We ran r²SCAN + spin-orbit coupling on hole-type charge carriers in Sr6ScAl(BO3)6 (R-3, no. 148) (remark: The holes are so heavy that they may hop rather than move in bands, which the calculation assumes) and found that its Seebeck coefficient at 600 K (doping 1e+18 per cm³) is 842 μV/K, its Seebeck coefficient at 600 K (doping 1e+19 per cm³) is 644 μV/K, its Seebeck coefficient at 600 K (doping 1e+20 per cm³) is 445 μV/K and its Seebeck coefficient at 600 K (doping 1e+21 per cm³) is 246 μV/K.
We ran r²SCAN + spin-orbit coupling on electrons in AgCuHgSnS4 (I-4) (remark: The undoped crystal's own electrons and holes change the coefficient by 10 μV/K or more up to 10¹⁸ per cm³ at 300 K, up to 10¹⁹ at 600 K and up to 10¹⁹ at 900 K, and the second set's often at heavier doping and lower temperature too. Those values hang on the gap, and on giving electrons and holes the same relaxation time. r2SCAN usually makes a gap too narrow. HSE06 gives these bands a gap of 0.72 eV) and found that its Seebeck coefficient at 600 K (doping 1e+18 per cm³) is -66 μV/K and its Seebeck coefficient at 600 K (doping 1e+19 per cm³) is -90 μV/K.
When holes in Ba2B10O17 (P-1) is calculated with r²SCAN + spin-orbit coupling (remark: The holes are so heavy that they may hop rather than move in bands, which the calculation assumes), the Seebeck coefficient at 600 K (doping 1e+18 per cm³) is 753 μV/K, the Seebeck coefficient at 600 K (doping 1e+19 per cm³) is 554 μV/K, the Seebeck coefficient at 600 K (doping 1e+20 per cm³) is 356 μV/K and the Seebeck coefficient at 600 K (doping 1e+21 per cm³) is 160 μV/K.
We ran HSE06 + spin-orbit coupling on electron carriers in GaAl2N3 (Cm, no. 8) and found that its Seebeck coefficient at 600 K (doping 1e+18 per cm³) is -419 μV/K, its Seebeck coefficient at 600 K (doping 1e+19 per cm³) is -227 μV/K and its Seebeck coefficient at 600 K (doping 1e+20 per cm³) is -78 μV/K.
We ran HSE06 + spin-orbit coupling on electrons in BaAl2P2 (P21/c) and found that its Seebeck coefficient at 600 K (doping 1e+18 per cm³) is -652 μV/K, its Seebeck coefficient at 600 K (doping 1e+19 per cm³) is -454 μV/K, its Seebeck coefficient at 600 K (doping 1e+20 per cm³) is -263 μV/K and its Seebeck coefficient at 600 K (doping 1e+21 per cm³) is -107 μV/K.
When electron carriers in ordered In1.75Ga0.25O3 (C2/c, no. 15) is calculated with r²SCAN + spin-orbit coupling, the Seebeck coefficient at 600 K (doping 1e+18 per cm³) is -383 μV/K, the Seebeck coefficient at 600 K (doping 1e+19 per cm³) is -195 μV/K and the Seebeck coefficient at 600 K (doping 1e+20 per cm³) is -62 μV/K.
When electrons in SrMg(SO4)2 (R-3) is calculated with r²SCAN + spin-orbit coupling, the Seebeck coefficient at 600 K (doping 1e+18 per cm³) is -490 μV/K, the Seebeck coefficient at 600 K (doping 1e+19 per cm³) is -295 μV/K and the Seebeck coefficient at 600 K (doping 1e+20 per cm³) is -122 μV/K.
We ran HSE06 + spin-orbit coupling on electron carriers in AlTaO4 (Pnc2, no. 30) and found that its Seebeck coefficient at 600 K (doping 1e+18 per cm³) is -825 μV/K, its Seebeck coefficient at 600 K (doping 1e+19 per cm³) is -627 μV/K, its Seebeck coefficient at 600 K (doping 1e+20 per cm³) is -428 μV/K and its Seebeck coefficient at 600 K (doping 1e+21 per cm³) is -231 μV/K.
When electron carriers in Ba5Hf4S13 (I4/mmm, no. 139) is calculated with HSE06 + spin-orbit coupling, the Seebeck coefficient at 600 K (doping 1e+18 per cm³) is -484 μV/K, the Seebeck coefficient at 600 K (doping 1e+19 per cm³) is -287 μV/K and the Seebeck coefficient at 600 K (doping 1e+20 per cm³) is -110 μV/K.
We ran HSE06 + spin-orbit coupling on electron carriers in ordered Sr0.75Ca0.25F2 (I4/mmm, no. 139) and found that its Seebeck coefficient at 600 K (doping 1e+18 per cm³) is -503 μV/K, its Seebeck coefficient at 600 K (doping 1e+19 per cm³) is -307 μV/K and its Seebeck coefficient at 600 K (doping 1e+20 per cm³) is -130 μV/K.
We ran r²SCAN + spin-orbit coupling on hole-type charge carriers in MgPdF6 (R-3, no. 148) (remark: The holes are so heavy that they may hop rather than move in bands, which the calculation assumes) and found that its Seebeck coefficient at 600 K (doping 1e+18 per cm³) is 842 μV/K, its Seebeck coefficient at 600 K (doping 1e+19 per cm³) is 643 μV/K, its Seebeck coefficient at 600 K (doping 1e+20 per cm³) is 445 μV/K and its Seebeck coefficient at 600 K (doping 1e+21 per cm³) is 247 μV/K.
When electron carriers in BaZnOTe (P6_3mc, no. 186) is calculated with r²SCAN + spin-orbit coupling, the Seebeck coefficient at 600 K (doping 1e+18 per cm³) is -480 μV/K, the Seebeck coefficient at 600 K (doping 1e+19 per cm³) is -292 μV/K, the Seebeck coefficient at 600 K (doping 1e+20 per cm³) is -142 μV/K and the Seebeck coefficient at 600 K (doping 1e+21 per cm³) is -75 μV/K.